formula  case  functional  remark  base-10 logarithm of the TiN(100)-to-SiO₂ uptake rate ratio at 250 °C  base-10 logarithm of the TiN(100)-to-SiO₂ uptake rate ratio at 350 °C
bare TiN(100) surface versus an amorphous SiO₂ surface with 4.1 OH per nm²  initial uptake of (2,4-dimethylpentadienyl)(ethylcyclopentadienyl)ruthenium after the inhibitor 3-hexyne (100 Pa; a full layer wherever it stays), precursor supplied at 10 Pa  transition-state theory on r2SCAN+rVV10 (no better than guessing on published processes)  this method missed its lab check on sticking probabilities; first steps on ideal surfaces, not a film's selectivity; one patch of a glass that a learned potential made; the slab has a lower form; this approach missed its lab check on selectivity; uptake on SiO2 is rough; uptake on TiN(100) is rough  -38.5  -33.3